Simulation summary

hexagonal La2Ni2AsP (P-6m2, No. 187)
functional: DFT-PBEsol
remark: without LO-TO splitting
top optical phonon: 284 cm⁻¹

Sc2ZrGaC (P4/mmm)
functional: HISS
volume: 17.7 Å³ per atom

orthorhombic SrLiIn4Pd2 (Immm, No. 71)
functional: DFT-r2SCAN
energy of formation: -0.61 eV per atom

rhombohedral In2Ga2P3Bi (R3m, No. 160)
functional: DFT-PBEsol
volume: 25.5 Å³ per atom

CaF2-type PtAl2
functional: HSE12s
density of states within about 0.2 eV of the Fermi level: 0.337 states/eV per atom
mean Fermi velocity: 11.71 10⁵ m/s

tetragonal Cs2SrF4 (I4/mmm, No. 139), biaxially strained by +1% in the (001) plane, cell otherwise fixed
functional: HISS+SOC
calculated band gap: 8.54 eV

cubic NaK3TiS4 (P-43m, No. 215), constrained to the NaAg3TiS4 lattice
functional: evGW0@PBEsol
calculated smallest direct gap: 3.844 eV

orthorhombic TiPd martensite
functional: DFT-HSE06
lowest optical phonon at the zone centre (negative if imaginary): 81.85 cm⁻¹

InAl5Sb6 (C222)
functional: PET-OMat-S+D3(BJ) (machine-learned potential)
volume: 30.0 Å³ per atom

hexagonal NiCu (P-6m2, No. 187)
functional: DFT-HSE06
density of states within about 0.2 eV of the Fermi level: 0.497 states/eV per atom
mean Fermi velocity: 5.987 10⁵ m/s

rhombohedral InGa4P4Sb (R3m, No. 160)
functional: DFT-PBEsol
lowest optical phonon at the zone centre (negative if imaginary): 36.47 cm⁻¹
mean lattice thermal conductivity at 300 K: 17.89 W/(m K)
lattice thermal conductivity across the c axis at 300 K: 21.33 W/(m K)
mean lattice thermal conductivity at 300 K with a single isotope of each element: 18.32 W/(m K)

Tl2Ga2Se3Te (R3m), +2.4% biaxial strain in the (0001) plane
functional: rVV10
energy relative to the unstrained cell: 6.694 meV/atom
mean in-plane stress, positive in tension: 1.415 GPa

orthorhombic HfVW2 (Cmmm, No. 65), constrained to the NbVW2 lattice
functional: DFT-r2SCAN
density of states within about 0.2 eV of the Fermi level: 0.905 states/eV per atom
mean Fermi velocity: 4.345 10⁵ m/s
Drude plasma energy (mean over directions): 6.460 eV
resistivity times mean free path, ρλ (mean over directions): 7.004 10⁻¹⁶ Ω m²

trigonal CdCo2O3 (P3m1, No. 156)
functional: DFT-PBEsol
remark: not the ground state
lowest optical phonon at the zone centre (negative if imaginary): 30.38 cm⁻¹

monoclinic W2SeS2Te (Cm, No. 8), +1% strain along the [001] axis, no transverse cell relaxation
functional: rVV10
lowest optical phonon at the zone centre (negative if imaginary): 19.40 cm⁻¹

hexagonal ZrO (P-62m, No. 189)
functional: optPBE-vdW
density of states within about 0.2 eV of the Fermi level: 0.043 states/eV per atom

A15 Nb3Sn (Pm-3n, No. 223), ε_[111] = -1%, uniaxial
functional: DFT-PBEsol
lowest optical phonon at the zone centre (negative if imaginary): 78.49 cm⁻¹

tetragonal BaSc2Ag3 (P4/mmm, No. 123)
functional: PET-OMat-S (machine-learned potential)
energy of formation: -0.21 eV per atom

tetragonal Ru3Pt2Ni (P4/mmm, No. 123), -0.75% biaxial strain parallel to (100)
functional: DFT-PBEsol
density of states within about 0.2 eV of the Fermi level: 1.283 states/eV per atom
energy relative to the unstrained cell: 2.574 meV/atom
mean in-plane stress, positive in tension: -4.106 GPa

orthorhombic Zn3STe2 (Imm2, No. 44)
functional: DFT (LDA)
hole mass (harmonic mean over directions): 0.197 m_e

orthorhombic ordered Ta2.5Nb0.5N5 (Amm2, No. 38)
functional: DFT-PBEsol
energy of formation: -1.11 eV per atom

delafossite PdCoO2 (R-3m), +1.5% uniaxial strain along [0001], other dimensions held
functional: WC
density of states within about 0.2 eV of the Fermi level: 0.201 states/eV per atom
mean Fermi velocity: 4.373 10⁵ m/s

TaIrSi (F-43m), -3% uniaxial strain along [111]
functional: DFT-PBEsol
remark: without LO-TO splitting
top optical phonon: 314 cm⁻¹

tetragonal TaPd (P4/mmm, No. 123)
functional: DFT (LDA)
remark: without LO-TO splitting
top optical phonon: 186 cm⁻¹